Simulation summary

amorphous oxide of In and Zn in the atomic ratio 1:2, Zn atom (bonded to 4 O; 2.50 Å from the defect) at an O vacancy (charge +2; the missing O was bonded to 2 In and 2 Zn; nearest metals In at 2.4 Å, In at 2.4 Å, Zn at 2.5 Å, Zn at 2.5 Å and Zn at 2.8 Å); HSE06 on r2SCAN geometries (remark: such values missed their lab check; a learned potential made the glass; includes a lasting rearrangement of the glass); ⁶⁷Zn C_Q: -36.2 MHz
a-In–Ga–Zn–O with cation ratio In:Ga:Zn = 5:1:6, Zn atom (bonded to 4 O; 3.81 Å from the defect) at interstitial H (charge -1; as H on metal; nearest metals Zn at 1.6 Å, Zn at 1.7 Å, In at 3.1 Å, In at 3.4 Å and Zn at 3.4 Å); DFT-r2SCAN (remark: such values missed their lab check; a learned potential made the glass; usually not the lowest form at this charge; includes a lasting rearrangement of the glass); ⁶⁷Zn C_Q: -27.2 MHz; η (EFG): 0.58
amorphous oxide of In and Zn in the atomic ratio 1:3, Zn atom (bonded to 4 O; 2.79 Å from the defect) at an O vacancy (charge +2; the missing O was bonded to 4 Zn; nearest metals Zn at 1.5 Å, Zn at 1.9 Å, Zn at 2.8 Å, Zn at 2.9 Å and Zn at 3.0 Å); HSE06 on r2SCAN geometries (remark: such values missed their lab check; a learned potential made the glass; includes a lasting rearrangement of the glass); ⁶⁷Zn C_Q: 26.0 MHz
amorphous Ga-Zn oxide (Ga:Zn = 1:5), Zn atom (bonded to 4 O at 1.88 to 2.10 Å), defect-free, quenched sample 7; HSE06 on r2SCAN geometries (remark: such values missed their lab check; a learned potential made the glass); ⁶⁷Zn C_Q: -24.9 MHz